Q: What does r²SCAN+rVV10 give for Cmcm TiSi$_2$ (001)/P6$_3$/mmc MoS$_2$ (0001)?
A: The minimum atom–atom distance between film and substrate is 2.56 Å and the interface dipole potential is -0.153 eV.

Q: What does r²SCAN+rVV10 give for Fm$\bar{3}$m Au (111)/I4$_1$/a CaWO$_4$ (112)?
A: The minimum atom–atom distance between film and substrate is 2.32 Å and the interface dipole potential is 0.254 eV.

Q: What does r²SCAN+rVV10 give for P4/nmm ZrSiSe (001)/R3m Sb$_2$TeSe$_2$ (0001)?
A: The minimum atom–atom distance between film and substrate is 3.72 Å.

Task: estimate the r²SCAN+rVV10 result for P63/mmc Ti3Al(0001) on Pnna SnWO4(010).
Answer: minimum atom–atom distance between film and substrate 1.91 Å and interface dipole potential 0.640 eV

Task: estimate the r²SCAN+rVV10 result for P63/mmc Ho(0001) on P-3m1 SrZn2P2(0001).
Answer: minimum atom–atom distance between film and substrate 2.71 Å and interface dipole potential -0.637 eV

Q: What does r²SCAN+rVV10 give for Imm2 Cu$_2$GeTe$_3$ (010)/P4$_2$/mnm GeO$_2$ (110), coincidence cell 2?
A: The minimum atom–atom distance between film and substrate is 2.11 Å and the interface dipole potential is -1.15 eV.

Task: estimate the r²SCAN+rVV10 result for Fm$\bar{3}$m HoAs (100)/Pa$\bar{3}$ ZnSe$_2$ (100), coincidence cell 2.
Answer: minimum atom–atom distance between film and substrate 2.43 Å and interface dipole potential -0.512 eV

Task: estimate the r²SCAN+rVV10 result for I4/mmm NbGa$_3$ (112)/Pmc2$_1$ AlInN$_2$ (010) [wurtzite (10-10)].
Answer: minimum atom–atom distance between film and substrate 2.01 Å and interface dipole potential 0.563 eV

Q: What does r²SCAN+rVV10 give for C2/c YNbO$_4$ (010)/Cm B$_4$C (010)?
A: The minimum atom–atom distance between film and substrate is 1.42 Å and the interface dipole potential is -0.320 eV.

Task: estimate the r²SCAN+rVV10 result for I4/mmm Pt2Si(101) on I4/mmm Bi2O2Te(101).
Answer: minimum atom–atom distance between film and substrate 2.69 Å and interface dipole potential 1.25 eV

Q: What does r²SCAN+rVV10 give for Cmcm HfSi$_2$ (021)/Cmc2$_1$ BaMgF$_4$ (010)?
A: The minimum atom–atom distance between film and substrate is 2.08 Å and the interface dipole potential is 0.679 eV.

Task: estimate the r²SCAN+rVV10 result for the ErMg (110)/Cu₂ZnGeS₄ (103) interface, coincidence cell 3.
Answer: minimum atom–atom distance between film and substrate 2.35 Å and interface dipole potential -1.14 eV